At the PBE+U level, BaV2B2O7 (Cmcm) shows a net magnetic moment μ of 0.00 μB/atom. At the HSE level, Li3Te4NbO12 (P1) shows a theoretical bandgap energy of 4.17 eV. At the vdW-DF2 level, antifluorite Mg2Ge (Fm-3m) shows a cell volume per atom of 23.0 Å^3/atom. According to LDA, Lu4PdGe8 (Pmm2) (pressurized to 2.5 GPa) has a theoretical bandgap energy of 0.00 eV. According to GGA-PBEsol, ScZnInO4 (R3m) (-0.8% uniaxial strain parallel to [11-20]) has an E_strained − E_unstrained of 0.380 meV atom⁻¹ and a uniaxial stress (tension positive) of -1.161 GPa. According to PET-OMat-S (machine-learned potential), MgAl (R-3m) (-3% uniaxial strain parallel to [1-100]) has a wavenumber of the lowest-lying optical phonon at the Brillouin zone centre (negative if imaginary) of 139.5 1/cm. At the GGA-PBE level, FeCl3 (Pm-3m) (pressurized to 2 GPa) shows a net magnetic moment μ of 0.00 μB/atom. At the PET-OMAD-S (machine-learned potential) level, PbSi3CGe3 (Pmm2) shows a shear modulus (VRH average) of 40.75 GPa and an E_VRH of 104.1 GPa.